r2SCAN run on amorphous InGaZnO4 of low density (4.75 g/cm³), In atom (neighbours O at 2.06, 2.09, 2.09, 2.14 and 2.29 Å; nearest metal Ga at 2.94 Å; 2.35 Å from the defect) at an O vacancy (charge +2; the missing O was bonded to 3 In; nearest metals In at 2.3 Å, In at 2.5 Å, In at 2.7 Å, Ga at 3.2 Å and Ga at 3.6 Å) (remark: not checked against measurements; a learned potential made the glass; without the cell's charged background, about 0.2 eV higher per unit of positive charge; with the core hole its sign may differ) finished: In 1s binding energy shift without final-state effects, relative to the In average in the defect-free film = 0.51 eV, In 1s BE shift (initial state only, same atom, defective minus pristine) = 0.84 eV